First-principles data

Compound; Case; Theory; Remark; Result
the reaction Ni(iPr-amd)2* → Ni(iPr-amd)* + iPr-amd* on Ni/Si-terminated NiSi(111) precovered with 1.3 N(CH3)2 per nm²; 1.54 nm² cell, iPr-amd: N,N'-diisopropylacetamidinate; rev-vdW-DF2; "the surface itself rearranges; the layer rearranges into a higher form than its reference, and a lower one may exist; DFT didn't follow the whole path"; "breaking Ni-N bond distance at the TS 3.23 Å; ν‡ (magnitude of the imaginary frequency, fixed slab) 77 cm⁻¹; net Bader charge of the adsorbate at the transition state -1.64 e; zero-point vibrational energy correction to the forward reaction barrier 0.05 eV"
the reaction Ni(Me-amd)* + H* → Ni* + HMe-amd* on Al-terminated NiAl(100); HMe-amd: N,N'-dimethylacetamidine, Me-amd: N,N'-dimethylacetamidinate; rev-vdW-DF2; -; "breaking Ni-N bond distance at the TS 2.16 Å; forming N-H bond distance at the TS 1.48 Å; ν‡ (magnitude of the imaginary frequency, fixed slab) 1150 cm⁻¹; net Bader charge of the adsorbate at the transition state -3.31 e; zero-point vibrational energy correction to the forward reaction barrier -0.01 eV"